La3Ni4Ga2 [C2/m] / DFT-PBEsol / density of states within about 0.4 eV of the Fermi level: 0.784 states/eV per atom
ZrCr6Ge6 [P6/mmm], (10-11) surface, 7.6 Å film / r²SCAN+rVV10 (remark: doubtful) / net moment: 0.57 μB per atom
CaLa3Pt2 [Pmc21] / vdW-DF-cx / theoretical band gap: 0.00 eV
PtNi6Sn [P-6m2], neutral Ni vacancy (site 1 of 2), 24-atom cell / r²SCAN+rVV10 / density of states within about 0.4 eV of the Fermi level: 1.063 states/eV per atom / spin polarisation near the Fermi level: -55.85 % / net spin moment of the cell: 9.912 μB / largest spin moment on one atom: 0.633 μB
Ti3Mo3Al2 [R32], (10-10) surface, 10.2 Å film / r²SCAN+SOC / theoretical band gap: 0.00 eV
K2NiF4-type Ca₂SiO₄ [I4/mmm], K_{Ca} center, 1 in every 10 substituted / hybrid DFT (HSE06) / theoretical gap between filled and empty levels: 0.000 eV
SrPdAs [P63/mmc], Ag substituting for Pd, 1 in 8 / HSE12s (remark: doubtful) / density of states within about 0.4 eV of the Fermi level: 0.328 states/eV per atom
ordered In₀.₅Al₀.₅P₀.₂₅As₀.₇₅ [Cmm2] / TASK / hole mass (harmonic mean over directions): 0.251 m_e
Lu-Pt compound Lu₂Pt [Pnma], (001) surface plane, slab thickness = 12.7 Å / N12 / work function: 2.67 eV
Ag-Zn-Sn compound Ag₆ZnSn₂ [Immm] / DFT (r2SCAN) / energy of formation: 0.08 eV per atom
Hf-Zr-Fe-Bi compound Hf₃Zr₃FeBi₂ [P-62m] / DFT (r2SCAN) / energy of formation: -0.30 eV per atom
cubic InAs [F-43m], Te_{In} center, 1 in every 16 substituted / vdW-DF3-opt2 / theoretical gap between filled and empty levels: 0.000 eV
Co₄Al₃Ge (cobalt aluminum germanide) [Pmmm], Mn_{Co} center (next to 8 Al), 1 in every 16 substituted / DFT (r2SCAN) / substitution energy: 0.86 eV
CaP2O4H4 [C2/c], neutral O vacancy (2-fold site), 44-atom cell / DFT (r2SCAN) / theoretical widest gap near the Fermi level: 4.419 eV / theoretical gap between filled and empty levels: 4.419 eV
La₃MnAlS₇ (lanthanum manganese aluminum sulfide) [P6₃] / DFT-PBEsol (remark: not the ground state) / energy of formation: -1.76 eV per atom
Fe-Ir-Ni compound FeIr₂Ni₈ [C2/m], (001) surface plane, slab thickness = 10.9 Å / hybrid DFT (HSE06) (remark: doubtful: the run may have ended in a false, metastable or unconverged electronic or spin state) / net moment: 1.11 μB per atom
Sc-Ru-Ni compound Sc₃Ru₂Ni [P4/mmm], (110) surface plane, slab thickness = 9.0 Å / vdW-DF-cx / work function: 4.13 eV
TiTaNb₂C₃ (titanium tantalum niobium carbide) [R3m], (11-20) surface plane, slab thickness = 7.8 Å / DFT (r2SCAN) / mean distance to the nearest neighbour: 2.076 Å / distance between the film's outermost nuclei: 6.185 Å / shortest distance between two atoms: 2.015 Å
TaNbCrFe [P4mm], (110) surface, 8.6 Å film / DFT (r2SCAN) / net moment: 0.50 μB per atom
ordered Zr₀.₂₅Ti₀.₇₅Se₂ [R-3m] / rVV10 / elastic constant C33: 40.06 GPa / elastic constant C44: 2.91 GPa / Poisson's ratio (Hill average): 0.326
Sc₂BiSbO₈ (010) [Cmmm], slab thickness = 6.9 Å / DFT (r2SCAN) / ionization potential: 7.77 eV
ordered In₀.₂Al₀.₈P (100) [I-4], slab thickness = 8.8 Å / DFT-PBEsol / theoretical smallest direct gap: 0.565 eV
cubic Cs₂NaAlF₆ (110) [Fm-3m], slab thickness = 6.1 Å / r²SCAN+D3(BJ)+SOC (remark: doubtful: it includes the strain energy of another functional's geometry) / surface energy: 0.49 J/m²
Mg-Y-Ir-Zn compound MgY₃Ir₃Zn₂ [Amm2], (010) surface plane, slab thickness = 12.2 Å / hybrid DFT (HSE06) / theoretical band gap: 0.00 eV